We ran hybrid DFT (HSE06) on CsRbO (F-43m, no. 216) and found that its calculated electronic band gap is 2.70 eV. We ran DFT (r2SCAN) on Au3In2Sn4 (P3m1, no. 156) and found that its bulk modulus K is 74 GPa. We ran DFT (r2SCAN) on NaCu5S3 (P6322, no. 182) and found that its volume is 16.1 Å^3/atom. When Cs2RbScCl6 (P21/c) is calculated with r2SCAN+rVV10, the volume is 33.3 Å^3/atom. We ran DFT (PBE) on YRhPd4Au2 (P4/mmm) and found that its ρ_calc is 12.37 g cm⁻³, its energy above the convex hull of competing phases is 97 meV atom⁻¹, its cohesive energy is 4.22 eV per atom and its DOS at E_F is 1.11 per eV per atom. We ran hybrid DFT (HSE06) on double perovskite Ba2MgMoO6 and found that its heat of formation is -2.67 eV per atom. When NaAl3P2Se2 (P-4m2, no. 115) is calculated with DFT (r2SCAN), the r2SCAN electronic dielectric constant is 5.38. We ran r2SCAN+U on Na2Li3Fe5O10 (Pm, no. 6) (remark: the magnetic order is undecided) and found that its maximum atomic magnetic moment μ_max is 4.01 μ_B, its μ_0M_s is 1.34 T and its energetic preference for ferromagnetism over the lowest-lying alternative ordering is -14 meV per magnetic atom. We ran DFT (r2SCAN) on K2PbBi3 (R-3m) and found that its net spin moment is 0.00 μB/atom. We ran DFT (r2SCAN) on LiLuSi2N4 (I-4, no. 82) and found that its ρ_calc is 5.67 g cm⁻³, its energy above the convex hull of competing phases is 73 meV atom⁻¹ and its cohesive energy is 5.74 eV per atom. When Cs2NiI4 (P21/m, no. 11) is calculated with r2SCAN+rVV10, the volume is 44.0 Å^3/atom. We ran r2SCAN+U+rVV10 on MnH3P2O8 (P-1, no. 2) (remark: the magnetic order is undecided) and found that its net spin moment is 0.29 μB/atom. We ran a learned potential, on a structure that the potential relaxed and DFT didn't on Mn3MoN4 (P-43m, no. 215) and found that its volume after relaxation with a machine-learning interatomic potential instead of DFT is 12.94 Å^3/atom, its E_f (MLIP energy and geometry, not DFT-relaxed) is -0.337 eV per atom and its ΔE_MLIP vs. competing phases (MLIP-relaxed, not DFT-relaxed) is 84 meV atom⁻¹. We ran r2SCAN+U on MgFe3O5 (Cmcm, no. 63) and found that its calculated E_g (direct) is 1.31 eV. We ran r2SCAN+rVV10 on TlOBr (Pmmn, no. 59) (orbitals: Br O Tl) and found that its proportion of thallium p states at the top of the valence band of a free-standing single layer is 0.0 %, its monolayer CBM Br(s) fraction is 1 %, its monolayer CBM Br(p) fraction is 41 %, its monolayer CBM O(s) fraction is 8 %, its monolayer CBM O(p) fraction is 3 % and its monolayer CBM Tl(s) fraction is 45 %. We ran PBEsol+DMFT at 600 K with a fixed double counting, paramagnetic on YCo3 (R-3m, no. 166) (double counting: fixed, kelvin: 600) and found that its paramagnetic DMFT band gap is 0.0 eV, its m*/m_band (DMFT) is 1.9, its γ per formula unit (DMFT) is 30.1 mJ/(mol K²), its largest dynamically screened local magnetic moment along a single axis in the paramagnetic phase (DMFT) is 0.7 μ_B and its maximum root-mean-square z component of the instantaneous local moment in DMFT is 1.57 μ_B.